DFT results

Within harmonic transition-state theory on rev-vdW-DF2, CHCHCHCO* + O* → CCHCHCO* + OH* on Rh(111) (remark: this method missed its lab check on barriers) is found to have a log10 of the forward rate constant in site⁻¹ s⁻¹ at 200 °C and unit coverages of 0.8, a log10 of the forward rate constant in site⁻¹ s⁻¹ at 300 °C and unit coverages of 3.0, a log10 of the forward rate constant in site⁻¹ s⁻¹ at 400 °C and unit coverages of 4.6 and a common logarithm of the rate constant of the back reaction in s⁻¹ per site, at 300 °C and unit coverages of 2.6.
the reaction AlH(N(CH3)2)2* → AlH(N(CH3)2)* + N(CH3)2* on Al-terminated RuAl(100) was studied in harmonic transition-state theory on optB88-vdW//rev-vdW-DF2 (remark: the same calculation in rev-vdW-DF2 missed its lab check on barriers), where its log10(kf/s⁻¹) at 200 °C equals 0.6, its log10(kf/s⁻¹) at 300 °C equals 2.9, its log10(kf/s⁻¹) at 400 °C equals 4.5, its common logarithm of the rate constant of the back reaction in s⁻¹ per site, at 300 °C and unit coverages equals 9.7 and its log10 of the reactive sticking coefficient at 300 °C equals 0.0.
Within harmonic transition-state theory on RPBE//rev-vdW-DF2, the reaction cyclo[C(C(CH2)(CH3))CHCHC(CH3)CHCH]* + O* → cyclo[C(C(CH2)2)CHCHC(CH3)CHCH]* + OH* on Ru(10-15) is found to have a log10 of the forward rate constant in site⁻¹ s⁻¹ at 200 °C and unit coverages of -4.2, a log10 of the forward rate constant in site⁻¹ s⁻¹ at 300 °C and unit coverages of -1.2, a log10 of the forward rate constant in site⁻¹ s⁻¹ at 400 °C and unit coverages of 0.9 and a common logarithm of the rate constant of the back reaction in s⁻¹ per site, at 300 °C and unit coverages of 1.5.
Within harmonic transition-state theory on optB88-vdW//rev-vdW-DF2, the reaction Al(C2H5)2(acac)* → Al(C2H5)(acac)* + C2H5* on Al-terminated θ-CuAl2(001) (acac: acetylacetonate) (remark: the same calculation in rev-vdW-DF2 missed its lab check on barriers) is found to have a log10(kf/s⁻¹) at 200 °C of 4.6, a log10(kf/s⁻¹) at 300 °C of 6.0, a log10(kf/s⁻¹) at 400 °C of 7.0, a common logarithm of the rate constant of the back reaction in s⁻¹ per site, at 300 °C and unit coverages of 3.5 and a log10 of the reactive sticking coefficient at 300 °C of 0.0.
the reaction Mo(C6H6)* → Mo(cyclo[CCHCHCHCHCH])* + H* on Si-terminated tetragonal MoSi2(112) was studied in harmonic transition-state theory on r2SCAN+rVV10//rev-vdW-DF2 (remark: the same calculation in rev-vdW-DF2 missed its lab check on barriers), where its log10(kf/s⁻¹) at 200 °C equals -6.7, its log10(kf/s⁻¹) at 300 °C equals -3.2, its log10(kf/s⁻¹) at 400 °C equals -0.8 and its common logarithm of the rate constant of the back reaction in s⁻¹ per site, at 300 °C and unit coverages equals -5.7.
Within harmonic transition-state theory on r2SCAN+rVV10//rev-vdW-DF2, cyclo[C(CHCH2)CHCHCHCHCH](ads) + O(ads) → cyclo[C(CHCH)CHCHCHCHCH](ads) + OH(ads) on Mo(321) (remark: the same calculation in rev-vdW-DF2 missed its lab check on barriers) is found to have a log10 of the forward rate constant in site⁻¹ s⁻¹ at 200 °C and unit coverages of -1.3, a log10 of the forward rate constant in site⁻¹ s⁻¹ at 300 °C and unit coverages of 1.2, a log10 of the forward rate constant in site⁻¹ s⁻¹ at 400 °C and unit coverages of 3.0 and a common logarithm of the rate constant of the back reaction in s⁻¹ per site, at 300 °C and unit coverages of 5.0.
CHNH2* → CNH2* + H* on Si-terminated HfSi(210) (b < c < a) was studied in harmonic transition-state theory on r2SCAN+rVV10//rev-vdW-DF2 (remark: the same calculation in rev-vdW-DF2 missed its lab check on barriers), where its log10(kf/s⁻¹) at 200 °C equals 1.6, its log10(kf/s⁻¹) at 300 °C equals 3.7, its log10(kf/s⁻¹) at 400 °C equals 5.1 and its common logarithm of the rate constant of the back reaction in s⁻¹ per site, at 300 °C and unit coverages equals 7.0.
Within harmonic transition-state theory on optB88-vdW//rev-vdW-DF2, the decomposition of adsorbed MoO(NH)(OH)Cl to adsorbed MoO(OH)Cl and NH over the Mo/N-terminated (001) surface of β-Mo2N (remark: the same calculation in rev-vdW-DF2 missed its lab check on barriers) is found to have a log10(kf/s⁻¹) at 200 °C of -1.8, a log10(kf/s⁻¹) at 300 °C of 0.8, a log10(kf/s⁻¹) at 400 °C of 2.6 and a common logarithm of the rate constant of the back reaction in s⁻¹ per site, at 300 °C and unit coverages of 2.5.
Within harmonic transition-state theory on r2SCAN+rVV10//rev-vdW-DF2, the reaction Ta(NH)Cl2* + H* → Ta(NH)Cl* + HCl* on N-terminated ε-TaN(10-11) (remark: the same calculation in rev-vdW-DF2 missed its lab check on barriers; a lower path, on which other bonds change too, may exist; the barrier may be far too high, as the path may not begin at the reactant's lowest pose; the saddle is mainly another motion than the bond's breaking; a reactant or product has no intact minimum) is found to have a log10 of the forward rate constant in site⁻¹ s⁻¹ at 200 °C and unit coverages of -27.3, a log10 of the forward rate constant in site⁻¹ s⁻¹ at 300 °C and unit coverages of -20.0 and a log10 of the forward rate constant in site⁻¹ s⁻¹ at 400 °C and unit coverages of -14.8.
Within harmonic transition-state theory on optB88-vdW//rev-vdW-DF2, the reaction CH2OH* → CHOH* + H* on Al/Co-terminated CoAl(110) (remark: the same calculation in rev-vdW-DF2 missed its lab check on barriers) is found to have a log10(kf/s⁻¹) at 200 °C of 11.9, a log10(kf/s⁻¹) at 300 °C of 12.2, a log10(kf/s⁻¹) at 400 °C of 12.4 and a common logarithm of the rate constant of the back reaction in s⁻¹ per site, at 300 °C and unit coverages of 8.2.
Within harmonic transition-state theory on optB88-vdW//rev-vdW-DF2, the reaction (Cp)* → cyclo[CCHCHCHCH]* + H* on Si-terminated C49-TiSi2(021) (axes a < c < b) (remark: the same calculation in rev-vdW-DF2 missed its lab check on barriers) is found to have a log10(kf/s⁻¹) at 200 °C of 5.3, a log10(kf/s⁻¹) at 300 °C of 6.7, a log10(kf/s⁻¹) at 400 °C of 7.7 and a common logarithm of the rate constant of the back reaction in s⁻¹ per site, at 300 °C and unit coverages of 4.9.
Al(C2H5)(CH3O)(ads) → Al(CH3O)(ads) + C2H5(ads) on Al3Ta(110) with Al termination was studied in harmonic transition-state theory on optB88-vdW//rev-vdW-DF2 (remark: the same calculation in rev-vdW-DF2 missed its lab check on barriers), where its log10(kf/s⁻¹) at 200 °C equals 1.6, its log10(kf/s⁻¹) at 300 °C equals 3.4, its log10(kf/s⁻¹) at 400 °C equals 4.7 and its common logarithm of the rate constant of the back reaction in s⁻¹ per site, at 300 °C and unit coverages equals 10.8.
the reaction Al(C2H5)F2* → AlF2* + C2H5* on Al-terminated Al3Ti(110) was studied in harmonic transition-state theory on RPBE//rev-vdW-DF2, where its log10(kf/s⁻¹) at 200 °C equals 6.9, its log10(kf/s⁻¹) at 300 °C equals 7.9, its log10(kf/s⁻¹) at 400 °C equals 8.6, its common logarithm of the rate constant of the back reaction in s⁻¹ per site, at 300 °C and unit coverages equals 10.7 and its log10 of the reactive sticking coefficient at 300 °C equals -0.6.
Within harmonic transition-state theory on optB88-vdW//rev-vdW-DF2, Ti(NH3)Cl4* dissociation into TiCl4* and NH3* on the N/Ti-terminated TiN(100) surface (remark: the same calculation in rev-vdW-DF2 missed its lab check on barriers; only an estimate, as no saddle converged) is found to have a log10(kf/s⁻¹) at 200 °C of 5.3, a log10(kf/s⁻¹) at 300 °C of 6.9 and a log10(kf/s⁻¹) at 400 °C of 8.0.
Si2H6* → SiH3SiH2* + H* on acac-precovered Ir(111) (3.1 acac/nm²) (1.61 nm² cell, acac: acetylacetonate) was studied in harmonic transition-state theory on optB88-vdW//rev-vdW-DF2 (remark: the same calculation in rev-vdW-DF2 missed its lab check on clean surfaces' barriers; it may split as it lands; the layer has a lower arrangement that the search missed; the barrier may be too high, as the path starts above the reactants' lowest state; the layer rearranges into a higher form than its reference, and a lower one may exist; the search may have missed a lower arrangement of the layer; the saddle is mainly another motion than the bond's breaking), where its log10(kf/s⁻¹) at 200 °C equals 4.4, its log10(kf/s⁻¹) at 300 °C equals 5.6 and its log10(kf/s⁻¹) at 400 °C equals 6.4.
Within harmonic transition-state theory on rev-vdW-DF2, CH3CH_ads → CH2CH_ads + H_ads on silicon-terminated tetragonal WSi2(112) (remark: this method missed its lab check on barriers; the surface itself rearranges) is found to have a log10(kf/s⁻¹) at 200 °C of 2.3, a log10(kf/s⁻¹) at 300 °C of 4.2 and a log10(kf/s⁻¹) at 400 °C of 5.5.
the reaction N(CH3)3* → CH3N(CH2)CH3* + H* on Al-terminated γ-TiAl(110) was studied in harmonic transition-state theory on optB88-vdW//rev-vdW-DF2 (remark: the same calculation in rev-vdW-DF2 missed its lab check on barriers), where its log10(kf/s⁻¹) at 200 °C equals -2.9, its log10(kf/s⁻¹) at 300 °C equals -0.2, its log10(kf/s⁻¹) at 400 °C equals 1.7, its common logarithm of the rate constant of the back reaction in s⁻¹ per site, at 300 °C and unit coverages equals -0.5 and its log10 of the reactive sticking coefficient at 300 °C equals -7.8.
Within harmonic transition-state theory on rev-vdW-DF2, the surface reaction SiClF3* → SiF3* + Cl* on the Si-terminated PtSi(011) surface (axes b < a < c) (remark: this method missed its lab check on barriers) is found to have a log10(kf/s⁻¹) at 200 °C of 6.5, a log10(kf/s⁻¹) at 300 °C of 7.5, a log10(kf/s⁻¹) at 400 °C of 8.1, a common logarithm of the rate constant of the back reaction in s⁻¹ per site, at 300 °C and unit coverages of -3.7 and a log10 of the reactive sticking coefficient at 300 °C of -6.2.
Within harmonic transition-state theory on RPBE//rev-vdW-DF2, the reaction Ni(CH2CHCH)(Cp)* → Ni(Cp)* + CH2CHCH* on Ni(111) is found to have a log10(kf/s⁻¹) at 200 °C of 10.9, a log10(kf/s⁻¹) at 300 °C of 11.2, a log10(kf/s⁻¹) at 400 °C of 11.5 and a common logarithm of the rate constant of the back reaction in s⁻¹ per site, at 300 °C and unit coverages of 10.1.
the reaction Ni(CH2CHCH2)(Cp)* → Ni(CH2CHCH)(Cp)* + H* on Ni/Si-terminated NiSi(111) was studied in harmonic transition-state theory on r2SCAN+rVV10//rev-vdW-DF2 (remark: the same calculation in rev-vdW-DF2 missed its lab check on barriers), where its log10(kf/s⁻¹) at 200 °C equals 1.2, its log10(kf/s⁻¹) at 300 °C equals 3.3, its log10(kf/s⁻¹) at 400 °C equals 4.8, its common logarithm of the rate constant of the back reaction in s⁻¹ per site, at 300 °C and unit coverages equals -13.6 and its log10 of the reactive sticking coefficient at 300 °C equals 0.0.
CH3N(CH2)CH2O* + O* → CH3N(CH2)CHO* + OH* on Cu(111) was studied in harmonic transition-state theory on optB88-vdW//rev-vdW-DF2 (remark: the same calculation in rev-vdW-DF2 missed its lab check on barriers), where its log10 of the forward rate constant in site⁻¹ s⁻¹ at 200 °C and unit coverages equals 9.0, its log10 of the forward rate constant in site⁻¹ s⁻¹ at 300 °C and unit coverages equals 9.8, its log10 of the forward rate constant in site⁻¹ s⁻¹ at 400 °C and unit coverages equals 10.3 and its common logarithm of the rate constant of the back reaction in s⁻¹ per site, at 300 °C and unit coverages equals 2.1.
the reaction SiHCl* → SiH* + Cl* on Si-terminated CoSi2(111) was studied in harmonic transition-state theory on optB88-vdW//rev-vdW-DF2 (remark: the same calculation in rev-vdW-DF2 missed its lab check on barriers; the barrier may be too low, as DFT didn't follow the whole path), where its log10(kf/s⁻¹) at 200 °C equals 4.5, its log10(kf/s⁻¹) at 300 °C equals 5.9, its log10(kf/s⁻¹) at 400 °C equals 6.9 and its common logarithm of the rate constant of the back reaction in s⁻¹ per site, at 300 °C and unit coverages equals 8.3.
Within harmonic transition-state theory on r2SCAN+rVV10//rev-vdW-DF2, C2H6* → 2 CH3* on Co/Si-terminated CoSi(100) (remark: the same calculation in rev-vdW-DF2 missed its lab check on barriers; the slab's lower magnetic state isn't used) is found to have a log10(kf/s⁻¹) at 200 °C of -12.2, a log10(kf/s⁻¹) at 300 °C of -7.9, a log10(kf/s⁻¹) at 400 °C of -4.9, a common logarithm of the rate constant of the back reaction in s⁻¹ per site, at 300 °C and unit coverages of -9.0 and a log10 of the reactive sticking coefficient at 300 °C of -18.9.
the reaction CHNC* → CH* + CN* on Si-terminated IrSi(011) (axes b < a < c) was studied in harmonic transition-state theory on rev-vdW-DF2 (remark: this method missed its lab check on barriers), where its log10(kf/s⁻¹) at 200 °C equals 2.6, its log10(kf/s⁻¹) at 300 °C equals 4.4, its log10(kf/s⁻¹) at 400 °C equals 5.7 and its common logarithm of the rate constant of the back reaction in s⁻¹ per site, at 300 °C and unit coverages equals 7.4.